GLLB-SC predicts that spinel cadmium aluminate (+1.6% axial strain in the [001] direction) (remark: doubtful) has a hole effective mass m_h* harmonically averaged over directions of 0.903 m₀. LDA gives a sheet of ZnSn2O3 a hole effective mass m_h* harmonically averaged over directions of 3.889 m₀.